Computed values

Calculations on solid Re(C9H18N)O3 (C9H18N has SMILES CC1(C)CCCC(C)(C)[N-]1) (molecular crystal, space group Pnma, 4 formula units per primitive cell) with rev-vdW-DF2 (remark: this method missed its lab check on differences between like compounds; this functional's sublimation energies depend on the pseudopotentials) yield a vibrationless sublimation energy Δ_subE at 0 K of 108.9 kJ/mol, a sublimation enthalpy ΔH_sub at 298 K of 104.4 kJ/mol, an energy required to separate the crystal into isolated molecules frozen at their crystal geometry of 111.9 kJ/mol and a negative of the intramolecular strain energy in the crystal of -3.1 kJ/mol. Calculations on solid Fe2(C4H8S2)(CO)6 (C4H8S2 has SMILES CCC([S-])C[S-]) (molecular crystal, space group P-1, 4 formula units per primitive cell, an ordered model of a disordered crystal) with r2SCAN-D4//rev-vdW-DF2 (remark: the same calculation in rev-vdW-DF2 missed its lab check on differences between like compounds) yield a vibrationless sublimation energy Δ_subE at 0 K of 97.0 kJ/mol, a heat of sublimation at 298 K (approximated as static energy − 2RT) of 92.0 kJ/mol and a static sublimation energy (D4 dispersion term only) of 64.5 kJ/mol. Calculations on the sublimation 2 Zn(C4H7)2(s) → Zn2C16H28(g) (C4H7 has SMILES [CH-]=C(C)C) (chain structure, space group P21, 16 formula units per primitive cell) with r2SCAN-D4//rev-vdW-DF2 (remark: the same calculation in rev-vdW-DF2 missed its lab check on differences between like compounds) yield a vibrationless sublimation energy Δ_subE at 0 K of 156.5 kJ/mol and a heat of sublimation at 298 K (approximated as static energy − 2RT) of 151.5 kJ/mol. Calculations on solid Cd(C6H16N2)(hfac)2 (C6H16N2 has SMILES CCN(CC)CCN) (molecular crystal, space group Pbca, 8 formula units per primitive cell, an ordered model of a disordered crystal) with PBE0-D4//rev-vdW-DF2 (remark: the same calculation in rev-vdW-DF2 missed its lab check on differences between like compounds) yield a vibrationless sublimation energy Δ_subE at 0 K of 136.4 kJ/mol, a heat of sublimation at 298 K (approximated as static energy − 2RT) of 131.4 kJ/mol and a static sublimation energy (D4 dispersion term only) of 123.6 kJ/mol. Calculations on the sublimation Pb2(hmds)2(OiPr)2(s) → Pb2(hmds)2(OiPr)2(g) (molecular crystal, space group P-1, 1 formula unit per primitive cell) with rev-vdW-DF2 (remark: this method missed its lab check on differences between like compounds; this functional's sublimation energies depend on the pseudopotentials) yield a vibrationless sublimation energy Δ_subE at 0 K of 149.7 kJ/mol, a sublimation enthalpy ΔH_sub at 298 K of 147.4 kJ/mol, an energy required to separate the crystal into isolated molecules frozen at their crystal geometry of 158.4 kJ/mol and a negative of the intramolecular strain energy in the crystal of -8.7 kJ/mol. With r2SCAN+rVV10//rev-vdW-DF2, we obtain for solid La(C5Me5)2(C5HMe4) (C5HMe4 has SMILES Cc1c(C)c(C)[cH-]c1C) (molecular crystal, space group P-1, 4 formula units per primitive cell, hypothetical packing copied from the Dy analogue) (remark: the same calculation in rev-vdW-DF2 missed its lab check on differences between like compounds) a vibrationless sublimation energy Δ_subE at 0 K of 155.6 kJ/mol and a heat of sublimation at 298 K (approximated as static energy − 2RT) of 150.6 kJ/mol. With PBE0-D4//rev-vdW-DF2, we obtain for solid Lu(C5Me5)2(allyl) (molecular crystal, space group I-4, 4 formula units per primitive cell) (remark: the same calculation in rev-vdW-DF2 missed its lab check on differences between like compounds) a vibrationless sublimation energy Δ_subE at 0 K of 104.7 kJ/mol, a heat of sublimation at 298 K (approximated as static energy − 2RT) of 99.8 kJ/mol and a static sublimation energy (D4 dispersion term only) of 120.5 kJ/mol. Calculations on solid Li2Pb2(OtBu)6 (molecular crystal, space group P21/c, 2 formula units per primitive cell) with PBE0-D4//rev-vdW-DF2 (remark: the same calculation in rev-vdW-DF2 missed its lab check on differences between like compounds) yield a vibrationless sublimation energy Δ_subE at 0 K of 124.8 kJ/mol, a heat of sublimation at 298 K (approximated as static energy − 2RT) of 119.8 kJ/mol and a static sublimation energy (D4 dispersion term only) of 144.0 kJ/mol.